Simulation summary

compound, functional, remark, E_segr vs the solute in its ground-state site in bulk Rh (<0 = bound) [eV]
Mn diffusion along the Σ11 (113)[1-10] symmetric tilt grain boundary in fcc Rh, DFT (PBEsol), the same calculation in r2SCAN missed its lab check, -0.05